Calculations on BF3 adsorbed on α-quartz SiO2(0001) with 9.7 geminal silanols per nm² (coverage 0.70 per nm², intact) with ωB97M-V//r²SCAN+rVV10 (remark: the same calculation in r2SCAN+rVV10 missed its lab check) yield an adsorption energy E_ads (negative = exothermic) of -0.55 eV.